At the r²SCAN level, substitutional Sb on the Cu site in Cu3Pt (#221) (1 in every 24 substituted) shows a lattice constant a of 3.712 Å, a mean distance from the doped site to its 12 nearest neighbours of 2.699 Å and a change in volume per atom of 2.330 %. According to HSE06, Al2TbGe2 (#164) has a calculated band gap of 0.00 eV. At the HSE06 level, neutral Zn on the Mg site (next to 8 Mg and 2 Zn) in ZnMg11Ba (#2) (vs. pure elements, 26 atoms/cell) (remark: doubtful: it includes the strain energy of another functional's geometry) shows a formation energy of -0.14 eV. According to HSE06, a neutral Zr-site vacancy in SnNiPdZr (#216) (32-atom simulation cell) has a density of states within about 0.4 eV of the Fermi level of 0.352 states/eV per atom. At the PBEsol level, Li2AlGaSeTe3 (P1) shows a hole mass (harmonic mean over directions) of 0.400 m_e, a shear modulus (Hill average) of 13.26 GPa, a Young's modulus (Hill average) of 34.98 GPa, a highest zone-centre vibration of the computed cell of 349.6 cm⁻¹, an energy of mixing from Li2Al2SeTe3 and Li2Ga2SeTe3 in the C2 structure of 0.403 meV/atom and a Poisson's ratio (Hill average) of 0.319. According to PBEsol, the (100) surface of Au5Cu4Ga2 (C2/m) (4.3 Å film) (remark: doubtful) has a density of states within about 0.2 eV of the Fermi level of 0.300 states/eV per atom. According to r²SCAN, Mo substituting for Nb in Nb2Ni (I4/mcm) (1 in 16) has a lattice constant a of 6.188 Å, a lattice constant c of 4.847 Å, a mean distance from the doped site to its 15 nearest neighbours of 2.970 Å and a change in volume per atom of -0.699 %. According to HSE06, the neutral In self-interstitial in In2S (#166) (24-atom simulation cell) has a density of states within about 0.4 eV of the Fermi level of 0.268 states/eV per atom. According to HSE06, the (010) surface of RbAu2PSe4 (I222) (12.0 Å film) has a mean distance to the nearest neighbour of 2.458 Å, a distance between the film's outermost nuclei of 11.34 Å and a shortest distance between two atoms of 2.225 Å. According to r2SCAN+SOC, substitutional Li on the Cu site (4-fold site) in GaCu3Y2Ge4 (#21) (1 in every 9 substituted) (remark: doubtful: it includes the strain energy of another functional's geometry) has a substitution energy of -0.66 eV. According to r²SCAN, a (101)-oriented W5Ta4Ti surface (#123) (9.4 Å slab) has a calculated band gap of 0.00 eV. At the PET-MAD-S 1.6 (machine-learned potential) level, Al3GaBAs5 (#44) shows a bulk modulus of 75 GPa. According to HSE06, a (010)-oriented SrHN surface (#63) (12.6 Å slab) has an electron affinity of 1.16 eV. At the r²SCAN level, the (100) surface of SrS3 (Aea2) (13.5 Å film) shows a calculated smallest direct gap of 1.398 eV. According to PBEsol, the (10-11) surface of Rh2NiAl4 (R-3m) (14.1 Å film) has a calculated band gap of 0.00 eV. At the r²SCAN level, a (11-20)-oriented Al2NbHf3C2 surface (#156) (4.8 Å slab) shows a density of states within about 0.2 eV of the Fermi level of 0.691 states/eV per atom. According to PBEsol, substitutional Cd on the Ga site in Ga3U (#221) (1 in every 24 substituted) (remark: doubtful: the result may have an error that comes from the set-up or the analysis) has a largest spin moment on one atom of 1.926 μB. At the HSE06 level, a neutral O-site vacancy in ReYbBa2O6 (#225) (40-atom simulation cell) shows a density of states within about 0.4 eV of the Fermi level of 0.428 states/eV per atom. At the PBEsol level, neutral Ga on the Na site (site 1 of 2) in GaNa3I4 (#139) (vs. pure elements, 32 atoms/cell) shows a formation energy of 1.98 eV. According to HSE06, Bi substituting for Ca in orthorhombic CaVO3 (Pnma) (1 in 8) (remark: doubtful: it includes the strain energy of another functional's geometry) has a substitution energy of 0.22 eV. At the HSE06 level, a (11-20)-oriented SnPbO3 surface (#148) (8.2 Å slab) shows a surface energy of 0.61 J/m2. According to SevenNet-0 (machine-learned potential), Hf2Y2N3 (#12) has a shear modulus (Hill average) of 64.62 GPa, a Young's modulus (Hill average) of 171.3 GPa, a Poisson's ratio (Hill average) of 0.326, a longitudinal speed of sound in a polycrystal of 5.294 km/s, a transverse speed of sound in a polycrystal of 2.691 km/s and an elastic Debye temperature of 361.4 K. At the r²SCAN level, NiRu (#156) shows a volume of 12.2 Å³/atom. According to r²SCAN, a neutral N-site vacancy in InCaN (#129) (24-atom simulation cell) has a largest shift of a host atom of 0.251 Å.